First-principles data

With DFT-r2SCAN, we obtain for CuMg3Sn2Y3 (#189) a real part of the relative permittivity at 633 nm of -5.4 and an imaginary permittivity ε″ at 633 nm of 26.
With DFT-r2SCAN, we obtain for ordered Zr0.5Ti0.5Co (#225) a real part of the relative permittivity at 633 nm of 9.3 and an imaginary permittivity ε″ at 633 nm of 19.
With r²SCAN+rVV10, we obtain for BiGaIn3 (#11) a real part of the relative permittivity at 633 nm of -28 and an imaginary permittivity ε″ at 633 nm of 37.
Calculations on C2Nb4SbZn (#187) with DFT-r2SCAN yield a real part of the relative permittivity at 633 nm of -0.79 and an imaginary permittivity ε″ at 633 nm of 22.
Calculations on AgSr2Zn (#38) with DFT-r2SCAN yield a real part of the relative permittivity at 633 nm of -8.4 and an imaginary permittivity ε″ at 633 nm of 8.4.
With DFT-r2SCAN, we obtain for Ag5La (#191) a real part of the relative permittivity at 633 nm of -6.1 and an imaginary permittivity ε″ at 633 nm of 9.6.
With DFT-r2SCAN, we obtain for Cr2GeS4 (#227) a real part of the relative permittivity at 633 nm of 6.4 and an imaginary permittivity ε″ at 633 nm of 6.3.
Calculations on LaRuSc (#129) with DFT-r2SCAN yield a real part of the relative permittivity at 633 nm of 2.3 and an imaginary permittivity ε″ at 633 nm of 26.
Calculations on Ba2GaGe3In4 (#115) with DFT-r2SCAN yield a real part of the relative permittivity at 633 nm of 4.1 and an imaginary permittivity ε″ at 633 nm of 23.
Calculations on HfScZn (#107) with DFT-r2SCAN yield a real part of the relative permittivity at 633 nm of -0.44 and an imaginary permittivity ε″ at 633 nm of 17.
Calculations on Pd6AuIn5 (Immm) with DFT-r2SCAN yield a real part of the relative permittivity at 633 nm of -5.3 and an imaginary permittivity ε″ at 633 nm of 4.0.
Calculations on CaPtSiZn2 (#44) with DFT-r2SCAN yield a real part of the relative permittivity at 633 nm of -11 and an imaginary permittivity ε″ at 633 nm of 12.
Calculations on Au4GaGe (#123) with DFT-r2SCAN yield a real part of the relative permittivity at 633 nm of -18 and an imaginary permittivity ε″ at 633 nm of 7.2.
Calculations on LaOSbSe2 (#129) with r²SCAN+rVV10 yield a real part of the relative permittivity at 633 nm of 0.22 and an imaginary permittivity ε″ at 633 nm of 10.
Calculations on MgZr2 (#63) with DFT-r2SCAN yield a real part of the relative permittivity at 633 nm of -3.5 and an imaginary permittivity ε″ at 633 nm of 21.
Calculations on Er2Rh3Si (R-3m) with DFT-r2SCAN yield a real part of the relative permittivity at 633 nm of -0.80 and an imaginary permittivity ε″ at 633 nm of 23.
With DFT-r2SCAN, we obtain for Ga2IrLa (#11) a real part of the relative permittivity at 633 nm of 0.46 and an imaginary permittivity ε″ at 633 nm of 21.
Calculations on BiSnZr6 (#200) with DFT-r2SCAN yield a real part of the relative permittivity at 633 nm of -3.6 and an imaginary permittivity ε″ at 633 nm of 20.
With DFT-r2SCAN, we obtain for Hf4NiZn (#124) a real part of the relative permittivity at 633 nm of -6.9 and an imaginary permittivity ε″ at 633 nm of 18.
Calculations on Cu3Sr4Zn (#25) with DFT-r2SCAN yield a real part of the relative permittivity at 633 nm of -9.5 and an imaginary permittivity ε″ at 633 nm of 10.
Calculations on Ga8Pd4Sr (#139) with DFT-r2SCAN yield a real part of the relative permittivity at 633 nm of -4.2 and an imaginary permittivity ε″ at 633 nm of 25.
Calculations on Al2ErGe2 (#164) with DFT-r2SCAN yield a real part of the relative permittivity at 633 nm of 6.8 and an imaginary permittivity ε″ at 633 nm of 15.
Calculations on tin ditelluride (SnTe2) (#164) with r²SCAN+rVV10 yield a real part of the relative permittivity at 633 nm of 3.2 and an imaginary permittivity ε″ at 633 nm of 12.
With DFT-r2SCAN, we obtain for AgGa2Sn2 (P4/mbm) a real part of the relative permittivity at 633 nm of -32 and an imaginary permittivity ε″ at 633 nm of 28.
Calculations on YRh5P2 (Immm) with DFT-r2SCAN yield a real part of the relative permittivity at 633 nm of -3.1 and an imaginary permittivity ε″ at 633 nm of 23.
With r²SCAN+rVV10, we obtain for Bi2Te3-type indium sesquitelluride a real part of the relative permittivity at 633 nm of 9.3 and an imaginary permittivity ε″ at 633 nm of 12.
Calculations on La3Pd12Ta (#123) with DFT-r2SCAN yield a real part of the relative permittivity at 633 nm of 16 and an imaginary permittivity ε″ at 633 nm of 24.
With DFT-r2SCAN, we obtain for ordered Sr0.5Ca0.5Zn (#38) a real part of the relative permittivity at 633 nm of -9.4 and an imaginary permittivity ε″ at 633 nm of 7.0.
With DFT-r2SCAN, we obtain for PtAgB (R-3m) a real part of the relative permittivity at 633 nm of 1.0 and an imaginary permittivity ε″ at 633 nm of 24.
With DFT-r2SCAN, we obtain for CdLiNi4 (#216) a real part of the relative permittivity at 633 nm of -9.8 and an imaginary permittivity ε″ at 633 nm of 19.
Calculations on BaAu2GaGe (P4/nmm) with DFT-r2SCAN yield a real part of the relative permittivity at 633 nm of -7.0 and an imaginary permittivity ε″ at 633 nm of 17.
Calculations on Hf2Ni3Sn2 (#160) with DFT-r2SCAN yield a real part of the relative permittivity at 633 nm of 9.4 and an imaginary permittivity ε″ at 633 nm of 18.